Computed values

* NaO3 [P2_1], ε_[001] = -1%, uniaxial: DFT (r2SCAN) (remark: doubtful: the differences between the cells may be largely numerical noise or rounding; without LO-TO splitting) highest optical phonon frequency at Γ 1083 cm-1
* RuPdSi [F-43m]: DFT-PBEsol cell volume per atom 15 Å³/atom
* GaAl3PSb3 [Cm]: rMS-RPBEl formation energy from the elements -0.2 eV atom⁻¹
* Al4BAs3Sb2 [Cm], on the lattice of Ga4BAs3Sb2: DFT (r2SCAN) lowest q = 0 optical phonon frequency ν_opt (minus sign if imaginary) 71.99 cm-1